DFT results

InGaZnO4 (amorphous, low density, 5.53 g/cm³), Zn atom (bonded to 4 O; 3.53 Å from the defect) at interstitial H (charge -1; as H on metal; nearest metals In at 1.9 Å, In at 2.3 Å, Ga at 3.2 Å, In at 3.2 Å and In at 3.3 Å) by DFT-r2SCAN (remark: not checked against measurements; a learned potential made the glass; usually not the lowest form at this charge; without the cell's charged background, about 0.2 eV higher per unit of positive charge; with the core hole its sign may differ) => initial-state Zn 1s binding-energy shift (relative to its element's mean in the defect-free film) -0.13 eV, initial-state Zn 1s binding-energy shift (relative to the same atom without the defect) 0.02 eV